Computed values

According to HSE06, ScVSb (I4/mmm) has a D(E) averaged from about 0.2 eV below to about 0.2 eV above EF of 0.629 states/eV per atom, a modulus of rigidity (Hill average) of 58.55 GPa, a Young's modulus (Voigt–Reuss–Hill average) of 150.0 GPa, an elastic modulus C11 of 154.9 GPa, an elastic modulus C12 of 92.50 GPa and an elastic modulus C13 of 86.56 GPa.

At the PBEsol level, Rb5CuO2Te (P4/mmm) shows an effective mass of electrons of 0.50 m_e.

According to r2SCAN-L, Sc3Ag2In (P4/mmm) has a D(E) averaged from about 0.2 eV below to about 0.2 eV above EF of 0.837 states/eV per atom.

According to SevenNet-0 (machine-learned potential), MnCoPtAu6 (Cm) has a bulk modulus B0 of 147 GPa.

According to MACE-MPA-0 (machine-learned potential), rock-salt indium(III) antimonide (pressurized to 1 GPa) has an aggregate compressional wave velocity VP of 3.332 km s⁻¹, a polycrystalline shear wave velocity of 1.672 km s⁻¹ and a θD^el of 183.9 K. Experimentally, InSb (F-43m) at ambient pressure has a longitudinal speed of sound of 3.59 km/s (293 K), a transverse speed of sound of 1.91 km/s (293 K) and a Debye temperature of 200 K (calorimetric, limit at 0 K).

According to r²SCAN, SnB2O3F2 (P31m) has an average volume per atom of 10.4 Å^3/atom.

At the SevenNet-l3i5 (machine-learned potential) level, Nb2Co4Al3 (P-3m1) shows an enthalpy of formation of -0.46 eV per atom.

At the SevenNet-l3i5 (machine-learned potential) level, W2Ir3Pt3 (P-6m2) shows a bulk modulus B0 of 304 GPa.

According to PBEsol, Sc4LiZnGa2 (P4/mmm) has an enthalpy of formation of -0.47 eV per atom.

At the HSE03 level, Cu8AgAu (P2/m) shows an average volume per atom of 13.4 Å^3/atom.

At the SevenNet-l3i5 (machine-learned potential) level, Rb2ZnSnTe4 (I-42m) (uniaxial strain ∥ [001]: -0.5%) shows a strain energy per atom of 0.104 meV atom⁻¹ and a uniaxial stress σ (positive in tension) of -0.181 GPa.

At the r²SCAN level, Hf2OF5 (Immm) (remark: doubtful: two programs disagree under PBEsol) shows an enthalpy of formation of -3.77 eV per atom.

According to r²SCAN, LaIrCoO6 (P312) (at 8 GPa) has a D(E) averaged from about 0.2 eV below to about 0.2 eV above EF of 0.165 states/eV per atom, a spin polarisation in the vicinity of the Fermi level of 3.04 % and a maximum spin magnetic moment on a single atom of 1.337 μ_B.

According to PET-OMat-S (machine-learned potential), Ca2Pd2Al (Fdd2) has a bulk modulus B0 of 56 GPa.

At the HSE06 level, diphosphorus trioxide (Cmc21) (remark: doubtful: it relaxed to a cell whose proportions differ from the given one's by over 8%) shows a calculated smallest direct gap of 5.586 eV.

At the CHGNet 0.3.0+D3(BJ) (machine-learned potential) level, C4H12Ge (Pnma) shows an average volume per atom of 8.2 Å^3/atom.

At the HSE06 level, Ti5CrN6 (C2/m) (remark: not the ground state) shows a D(E) averaged from about 0.4 eV below to about 0.4 eV above EF of 0.256 states/eV per atom, a spin polarisation in the vicinity of the Fermi level of -6.12 % and a maximum spin magnetic moment on a single atom of 2.438 μ_B.

According to HSE06, LiZnCdGaSe4 (I-4) has a calculated electronic band gap of 2.52 eV.

According to HSE06, BaBi2Al2O7 (R32) (uniaxial strain ∥ [0001]: -3%) has a calculated smallest direct gap of 4.721 eV, a strain energy per atom of 4.267 meV atom⁻¹ and a uniaxial stress σ (positive in tension) of -2.346 GPa.

At the B3PW91 level, GdInSe2 (R-3m) shows a maximum spin magnetic moment on a single atom of 6.863 μ_B.

According to PBEsol, Sn2Te2Se (Cmc21) has a volumetric mass density of 6.535 g/cm3, an average distance from each atom to its closest neighbor of 2.912 Å, an a-axis lattice constant of 4.144 Å, a b lattice parameter of 23.54 Å, a c-axis lattice parameter of 5.955 Å and an average Sn-site bond length (6 nearest neighbors) of 3.034 Å.

According to LDA, Ba2CuNi3P8 (P-4m2) has a calculated electronic band gap of 0.00 eV.

At the PET-MAD-S 1.6 (machine-learned potential) level, Ti6Pb2O (P-3m1) shows a bulk modulus B0 of 110 GPa.

According to DD-r2SCANH, chalcopyrite copper aluminium diselenide (I-42d) ((100)-plane biaxial strain: +3%) has a calculated smallest direct gap of 2.219 eV. In the lab, unstrained CuAlSe2 (chalcopyrite, I-42d) shows a band gap of 2.67 eV.